According to transition-state theory on rev-vdW-DF2//r2SCAN+rVV10, BCl3 adsorbed on model SiOCH: methylated a-SiO2, 2.8 Si-CH3 nm⁻², 1.4 OH nm⁻² (1.45 nm² surface unit cell, gas-phase pressure of 10 Pa) (remark: not checked against measurements; one patch of a glass that a learned potential made; the slab may have a lower form) has a log10 of the equilibrium fractional coverage by the intact molecule, ignoring reactions (250 °C) of -10.6.